DFT results

| formula | symmetry | theory | remark | net magnetic moment μ [μB per atom] |
|---|---|---|---|---|
| Hf3ZrO | Cm | r2SCAN+rVV10 | - | 0.00 |
| PrMg5 | P6/mmm | r2SCAN | 4f moments left out | 0.00 |